- GaAs (space group F-43m, no. 216), H interstitial at the As core of the vacancy-type Frank partial, b = 1/3⟨111⟩, line direction ⟨110⟩, stacking fault on (111), lowest-energy core structure found, one defect per 16.0 Å of dislocation line: r2SCAN distance from H to its nearest atom (in the bulk, charge +1) 1.54 Å, Löwdin charge of H (in the bulk, charge +1) -0.03 e